Within ωB97M-V/C-PCM//B3LYP-D4, the GeH(GeH₃)(SiH₃)-GeH₃ SiGe cluster model with its Ge-Ge bond oxidized by peroxyacetic acid in aqueous solution (etchant conc. 1 M, single-step oxidation, 3 added explicit H₂O) (remark: this method missed its lab check; the change with temperature is unreliable; B3LYP-D4 and ωB97M-V disagree, so the saddle may be misplaced; probably too high, as this functional overestimates saddles with a long O-O bond; ωB97M-V's barriers for Ge and SiGe are far above those from measured etch rates) is found to have a log10(k_Eyring/s⁻¹) per bond at 80 °C with 1 mol/L etchant of -12.7.